{"compound": "Ni₃CoSi₈", "space_group": "Pmmm", "system": "(001) biaxial strain, ε = -0.75%", "method": "GFN1-xTB (tight binding)", "total energy per atom referenced to zero strain [meV/atom]": 0.633, "mean in-plane stress (negative in compression) [GPa]": -0.865}
{"compound": "zinc-blende gallium nitride", "space_group": "F4̄3m", "system": "(110) biaxial strain, ε = -2.4%", "method": "PBE", "total energy per atom referenced to zero strain [meV/atom]": 16.38, "mean in-plane stress (negative in compression) [GPa]": -9.393}